Calculated properties

At the HISS level, N substituting for O close to the interface between amorphous Al₂O₃ and bixbyite In₂O₃(001) (site in bixbyite In₂O₃, depth 0.1 Å, origin at interface 1) (remark: one site in one model; a metastable level in HSE06; includes a wider rearrangement of the stack; the same calculation in HSE06 missed its lab check) shows an E(+2/+1) − E_V in bixbyite In₂O₃ of 2.40 eV and an E(+1/0) − E_V in bixbyite In₂O₃ of 1.65 eV.